Computed values

Formula; Space group; Functional; Basal-plane resistivity scaling figure of merit (ρ_0λ) [10⁻¹⁶ Ω m²]; ρ × λ parallel to the c axis [10⁻¹⁶ Ω m²]; Voigt-Reuss-Hill Poisson ratio ν_VRH; Polycrystalline P-wave velocity [km/s]; Transverse sound velocity v_t of the polycrystalline aggregate [km/s]; Elastic-constant Debye temperature T_D [K]
tetragonal InRhIrHf; I4̄m2; DFT-PBEsol; 100.8; 6.223; 0.303; 4.751; 2.524; 329.9